Computed values

1. Mo$_5$W$_4$ (space group I4/mmm), point defect $\mathrm{Re_{W}}$, 1/12 substitution: DFT-HSE06 substitution energy E$_{sub}$ 0.00 eV
2. Ba$_2$Cu$_6$P$_3$ (space group P$\bar{6}$2m), point defect $\mathrm{La_{Ba}}$, 1/6 substitution: r2SCAN+SOC substitution energy E$_{sub}$ -0.17 eV